Computed values

## V6RhSi (Pm-3), point defect As(Si), sublattice concentration 1/4
MS0 results
near-Fermi-level density of states (DOS, window half-width ≈ 0.4 eV): 1.036 states/eV per atom

## Ti4IrAu (P4/mmm), point defect Pt(Ir), sublattice concentration 1/4
r2SCAN+rVV10 results
near-Fermi-level density of states (DOS, window half-width ≈ 0.4 eV): 0.557 states/eV per atom

## HfTaS2Te2 (P3m1), neutral point defect V(Te) (next to 3 Ta), 24-atom supercell
rVV10 results
near-Fermi-level density of states (DOS, window half-width ≈ 0.4 eV): 0.415 states/eV per atom

## Ca2IrB (R3m), point defect C(B), sublattice concentration 1/13
r2SCAN+SOC results
near-Fermi-level density of states (DOS, window half-width ≈ 0.4 eV): 0.566 states/eV per atom

## La2Cu3PtGe4 (P-4m2), neutral point defect Ge(Cu) (4-fold site), 30-atom supercell
DFT-PBEsol results
near-Fermi-level density of states (DOS, window half-width ≈ 0.4 eV): 0.366 states/eV per atom

## orthorhombic PtSi (Pnma)
DFT-PBEsol results
near-Fermi-level density of states (DOS, window half-width ≈ 0.4 eV): 0.248 states/eV per atom
arithmetic mean of the Voigt and Reuss shear moduli: 75.04 GPa
Young's modulus (Voigt–Reuss–Hill average): 199.7 GPa
νH: 0.330
longitudinal sound speed in the polycrystalline material: 4.878 km/s
aggregate shear-wave velocity VS: 2.456 km/s

## IrCoPbO6 (P312)
vdW-DF2 results
remark: doubtful: the cells may be in different spin or electronic states, so their differences needn't come from the stated change
near-Fermi-level density of states (DOS, window half-width ≈ 0.4 eV): 0.648 states/eV per atom

## Zr2Ti2VC5 (R-3m), neutral point defect Vac(Ti), 40-atom supercell
hybrid DFT (HSE06) results
near-Fermi-level density of states (DOS, window half-width ≈ 0.4 eV): 0.202 states/eV per atom

## La2ScRh4P3 (P-4m2), neutral point defect La(i), 30-atom supercell
r2SCAN+D3(BJ) results
near-Fermi-level density of states (DOS, window half-width ≈ 0.4 eV): 0.568 states/eV per atom

## Sc2HfB6 (P6/mmm), neutral point defect V(Sc), 27-atom supercell
r2SCAN+SOC results
near-Fermi-level density of states (DOS, window half-width ≈ 0.4 eV): 0.218 states/eV per atom

## TiNbC (R3m), point defect Si(C) (site 2 of 2), sublattice concentration 1/8
rev-vdW-DF2 results
near-Fermi-level density of states (DOS, window half-width ≈ 0.4 eV): 0.670 states/eV per atom

## Ti2Mo2S5Te3 (P3m1)
r2SCAN+SOC results
near-Fermi-level density of states (DOS, window half-width ≈ 0.4 eV): 0.406 states/eV per atom